DFT results

Ba5Al5P [P-6m2, No. 187], V_P^×, 44-atom supercell, elemental reference states by PET-OMat-S (machine-learned potential) => E_form 2.22 eV
V2MoCr [P4/mmm, No. 123], v_Cr^×, 32-atom supercell, elemental reference states by PET-OMat-S (machine-learned potential) => E_form 3.01 eV